Simulation summary

r²SCAN run on CaRuIrSi₂ [I4̄m2], neutral Ir vacancy, 25-atom supercell finished: mean density of states in a window of roughly ±0.4 eV centred on EF = 0.463 states/eV per atom
r²SCAN run on HfIrCu₄ [F4̄3m], Au at the Ir position, 1 in every 4 substituted finished: mean density of states in a window of roughly ±0.4 eV centred on EF = 0.518 states/eV per atom
r²SCAN run on TiIrCoAl [P4mm], (110) slab, film thickness 10.6 Å finished: mean density of states in a window of roughly ±0.2 eV centred on EF = 0.394 states/eV per atom
HSE06 run on SrMg₂PtIn [I4mm] finished: computed Eg = 0.00 eV